Simulation summary

Calculations on MoO₂Br₂(ads) → MoO₂Br(ads) + Br(ads) on Mo(321) at a NH precoverage of 12.6 nm⁻² (A = 1.11 nm²) with harmonic transition-state theory on rev-vdW-DF2 (remark: this method missed its lab check on clean surfaces' barriers; may be too fast, as any rise to the separated fragments isn't counted) yield a decadic logarithm of the reactive sticking coefficient at 300 °C in the absence of blocking by the layer of 0.0.